Simulation summary

Within MN15-L, ordered In0.75Ga0.25As [I4/mmm, No. 139] (under 2 GPa) is found to have an average DOS within approximately ±0.2 eV of the Fermi level of 0.531 states/eV per atom.
TiNiCuAl [P-3m1, No. 164] was studied in HSE06, where its average DOS within approximately ±0.2 eV of the Fermi level equals 0.374 states/eV per atom.
AgAu2Sn4 [R-3m] was studied in optPBE-vdW (remark: doubtful), where its average DOS within approximately ±0.2 eV of the Fermi level equals 0.424 states/eV per atom.
Sc5SbTe4 [Immm, No. 71] (lattice parameters set to Sc5AsTe4 values) was studied in r2SCAN+D3(BJ), where its average DOS within approximately ±0.2 eV of the Fermi level equals 0.600 states/eV per atom.
Within HSE06, Os4Pd5 [I4/mmm] is found to have an average DOS within approximately ±0.2 eV of the Fermi level of 0.826 states/eV per atom.
Within r²SCAN, TaNiGa [P-62m, No. 189] ((0001) biaxial strain, ε = +2%) is found to have an average DOS within approximately ±0.2 eV of the Fermi level of 0.474 states/eV per atom, a strain energy per atom of 8.009 meV atom⁻¹ and a half-trace of the in-plane stress tensor (compression negative) of 4.325 GPa.
Within GGA-PBEsol, Au3AgIn4 [R3] is found to have an average DOS within approximately ±0.2 eV of the Fermi level of 0.277 states/eV per atom.
Within GGA-PBEsol, ordered SnSi0.5Ge2.5C [Cm, No. 8] ((001) biaxial strain, ε = +1%) is found to have an average DOS within approximately ±0.2 eV of the Fermi level of 0.079 states/eV per atom, a strain energy per atom of 1.546 meV atom⁻¹ and a half-trace of the in-plane stress tensor (compression negative) of 1.444 GPa.
Within r²SCAN, Ag4Au4Al [Cm, No. 8] (+2% biaxial strain parallel to (001), zero out-of-plane strain) is found to have an average DOS within approximately ±0.2 eV of the Fermi level of 0.276 states/eV per atom, a strain energy per atom of 10.45 meV atom⁻¹ and a half-trace of the in-plane stress tensor (compression negative) of 4.604 GPa.
Within BEEF-vdW, TaTiMoPd [P4mm, No. 99] is found to have an average DOS within approximately ±0.2 eV of the Fermi level of 0.817 states/eV per atom and an average vF of 3.410 10⁵ m/s.
Ca3LaSe4 [Cmmm] (on the lattice of Sr3LaSe4) was studied in HSE06, where its average DOS within approximately ±0.2 eV of the Fermi level equals 0.260 states/eV per atom.
Y3AlN [Pm-3m, No. 221] was studied in LDA, where its average DOS within approximately ±0.2 eV of the Fermi level equals 0.377 states/eV per atom.